Calculated properties

* amorphous InGaZnO₄ cooled from the melt at 3 K/ps, Zn atom (neighbours O at 1.86, 1.87 and 2.05 Å; nearest metal Ga at 2.89 Å; 2.34 Å from the defect) at an O vacancy (charge +1; the missing O was bonded to 1 In, 1 Ga and 2 Zn; nearest metals In at 1.7 Å, Ga at 2.0 Å, Zn at 2.3 Å, Zn at 2.6 Å and Ga at 3.5 Å): HSE06 on r²SCAN geometries (remark: a learned potential made the glass; this form is never the stable one in HSE06) site-projected s spin magnetisation (PAW sphere) 0.000 electrons, p-electron spin moment of the atom within its PAW sphere 0.002 electrons, nd↑ − nd↓ in the atom's PAW sphere 0.004 electrons